Simulation summary

Task: estimate the HSE06 ΔSCF result for a C atom (bonded to 1 F at 1.48 Å and 3 Si at 1.88 to 1.90 Å; bonded to the added F; 1.1 Å into the 4H-SiC from the interface at the C face (000-1) of 4H-SiC) at a C dangling bond (backed by three Si) with added F (charge 0; 0.4 Å into the 4H-SiC from the interface at the C face (000-1) of 4H-SiC) in a stack of Al2O3 on 4H-SiC(0001) (remark: atoms' shifts narrowly missed their lab check; one small model of the interface; includes a wider rearrangement of the stack).
Answer: ΔE_B(C 1s) relative to the same atom in the defect-free system 2.30 eV

Task: estimate the r2SCAN ΔSCF on r2SCAN+rVV10 geometries result for a C atom (bonded to 3 H and C; one of 2 alike) of intact adsorbed acetylacetone (enol) on bare GaAs(110) (coverage 0.74 per nm²) (remark: not checked against measurements).
Answer: C 1s BE shift relative to the free Hacac molecule (C bonded to 3 H and C), 2-atom average -0.60 eV, initial-state part of the C 1s shift (relative to C bonded to 3 H and C in gaseous Hacac, a mean over 2 such atoms) 1.07 eV and final-state (screening) part of the C 1s shift (relative to C bonded to 3 H and C in gaseous Hacac, a mean over 2 such atoms) -1.67 eV